When Sc4SnC2Sb (space group P-6m2, hexagonal) is calculated with PBEsol, the elastic stiffness c44 is 60.86 GPa, the isotropic Poisson ratio (VRH) is 0.229, the polycrystalline longitudinal elastic wave velocity v_l is 6.094 km/s, the v_t (polycrystal) is 3.615 km/s and the θ_D from elastic constants is 458.0 K.
We ran PET-OMAD-S (machine-learned potential) on ordered NaIn0.5Ga0.5S2 (space group I-4, tetragonal) and found that its elastic stiffness c44 is 16.94 GPa, its isotropic Poisson ratio (VRH) is 0.371, its polycrystalline longitudinal elastic wave velocity v_l is 3.754 km/s, its v_t (polycrystal) is 1.698 km/s and its θ_D from elastic constants is 196.4 K.
When ordered In0.5Ga0.5Se (space group R3m, rhombohedral) is calculated with rVV10, the elastic stiffness c44 is 9.41 GPa and the isotropic Poisson ratio (VRH) is 0.277.
We ran PET-OMAD-S (machine-learned potential) on SrO (space group P6_3/mmc, hexagonal) and found that its elastic stiffness c44 is 35.96 GPa, its isotropic Poisson ratio (VRH) is 0.264, its polycrystalline longitudinal elastic wave velocity v_l is 5.403 km/s, its v_t (polycrystal) is 3.059 km/s and its θ_D from elastic constants is 397.5 K. When SrO (Fm-3m) is measured, the transverse speed of sound is 3.49 km/s (240 K, Hill average of single-crystal elastic constants). When SrO (phase not stated) is measured, the Poisson's ratio is 0.208 (80 K, Hill average of single-crystal elastic constants). When SrO (rock salt, Fm-3m) is measured, the longitudinal speed of sound is 5.674 km/s (single crystal, 300 K, Hill average from single-crystal constants, ultrasonic pulse) and the Debye temperature is 446 K (calorimetric, from very high temperature heat capacity).
When ordered TlGaS1.5Te0.5 (space group P3m1, trigonal) is calculated with MACE-MPA-0+D3(BJ) (machine-learned potential), the elastic stiffness c44 is 9.23 GPa and the isotropic Poisson ratio (VRH) is 0.285.
When Ti5VC6 (space group P-3m1, trigonal) is calculated with PET-OMat-S (machine-learned potential), the elastic stiffness c44 is 179.8 GPa, the isotropic Poisson ratio (VRH) is 0.226, the polycrystalline longitudinal elastic wave velocity v_l is 9.751 km/s, the v_t (polycrystal) is 5.800 km/s and the θ_D from elastic constants is 887.9 K.
We ran PBEsol on Al6Sn5 (space group R-3c, rhombohedral) and found that its elastic stiffness c44 is 27.32 GPa, its isotropic Poisson ratio (VRH) is 0.265, its polycrystalline longitudinal elastic wave velocity v_l is 4.552 km/s, its v_t (polycrystal) is 2.575 km/s and its θ_D from elastic constants is 292.7 K.
We ran PBEsol on chalcopyrite AgTlSe2 and found that its elastic stiffness c44 is 19.02 GPa, its isotropic Poisson ratio (VRH) is 0.381, its polycrystalline longitudinal elastic wave velocity v_l is 3.118 km/s, its v_t (polycrystal) is 1.367 km/s and its θ_D from elastic constants is 150.6 K.
When TaMoGa (space group I4mm) is calculated with PET-OMat-S (machine-learned potential), the elastic stiffness c44 is 88.59 GPa, the isotropic Poisson ratio (VRH) is 0.289, the polycrystalline longitudinal elastic wave velocity v_l is 5.070 km/s, the v_t (polycrystal) is 2.762 km/s and the θ_D from elastic constants is 360.6 K.
We ran PET-OMAD-S (machine-learned potential) on SrAl2Te4 (space group P4/nbm, tetragonal) and found that its elastic stiffness c44 is 17.80 GPa, its isotropic Poisson ratio (VRH) is 0.235, its polycrystalline longitudinal elastic wave velocity v_l is 3.144 km/s, its v_t (polycrystal) is 1.851 km/s and its θ_D from elastic constants is 192.6 K.
We ran PET-OMat-S (machine-learned potential) on Zr3HfCu2 (space group P4/mmm) and found that its elastic stiffness c44 is 60.18 GPa, its isotropic Poisson ratio (VRH) is 0.334, its polycrystalline longitudinal elastic wave velocity v_l is 4.342 km/s, its v_t (polycrystal) is 2.168 km/s and its θ_D from elastic constants is 270.7 K.
We ran MACE-MPA-0 (machine-learned potential) on Ti2GaC (space group R3m, rhombohedral) and found that its elastic stiffness c44 is 84.05 GPa, its isotropic Poisson ratio (VRH) is 0.247, its polycrystalline longitudinal elastic wave velocity v_l is 6.882 km/s, its v_t (polycrystal) is 3.991 km/s and its θ_D from elastic constants is 550.5 K.